First-principles data

lead zirconium oxide (PbZrO₃) (space group P2₁/c), holes in the valence band; r2SCAN + spin-orbit coupling; 900 K Seebeck coefficient when doped to 1e+18 carriers per cubic centimeter: 820 μV K⁻¹; 900 K Seebeck coefficient when doped to 1e+19 carriers per cubic centimeter: 621 μV K⁻¹; 900 K Seebeck coefficient when doped to 1e+20 carriers per cubic centimeter: 423 μV K⁻¹; 900 K Seebeck coefficient when doped to 1e+21 carriers per cubic centimeter: 223 μV K⁻¹
copper gallium aluminum selenide Cu₃GaAl₂Se₆ (space group C2); r2SCAN + spin-orbit coupling (remark: The undoped crystal's own electrons and holes change the coefficient by 10 μV/K or more up to 10¹⁸ per cm³ at 900 K, and the second set's often at heavier doping and lower temperature too. Those values hang on the gap, and on giving electrons and holes the same relaxation time. r2SCAN usually makes a gap too narrow. HSE06 gives these bands a gap of 1.87 eV); intrinsic S at 600 K: -701 μV K⁻¹; intrinsic S at 900 K: -480 μV K⁻¹
BaTaVO6 (space group P3), electrons; r2SCAN + spin-orbit coupling (remark: The electrons are so heavy that they may hop rather than move in bands, which the calculation assumes); (PF/τ)_max (300 K): 8.4 ×10¹⁰ W/(m K² s); (PF/τ)_max (600 K): 7.5 ×10¹⁰ W/(m K² s); (PF/τ)_max (900 K): 6.5 ×10¹⁰ W/(m K² s)
Ag₅(PO₄)Te (space group P4/nmm); r2SCAN + spin-orbit coupling (remark: The undoped crystal's own electrons and holes change the coefficient by 10 μV/K or more up to 10¹⁹ per cm³ at 900 K, and the second set's often at heavier doping and lower temperature too. Those values hang on the gap, and on giving electrons and holes the same relaxation time. r2SCAN usually makes a gap too narrow. HSE06 gives these bands a gap of 1.37 eV); intrinsic conductivity per unit relaxation time (σ/τ) at T = 600 K: 0.0054 ×10¹⁸ per Ω m s; intrinsic conductivity per unit relaxation time (σ/τ) at T = 900 K: 0.10 ×10¹⁸ per Ω m s